t-Hf$_{0.5}$Zr$_{0.5}$O$_{2}$ (P42/nmc) with 3.12% N on the anion sites and 1.56% compensating O vacancies (per O site), film constrained in plane to the (111) net of the polar phase, biaxially strained by 0%, own lowest-energy orientation, alloy modeled by one Hf$_{16}$Zr$_{16}$O$_{61}$N$_{2}$ SQS
functional: r2SCAN meta-GGA
remark: not checked against measurements; the tetragonal cell has distorted in this method
computed band-gap energy (counting any defect levels): 4.17 eV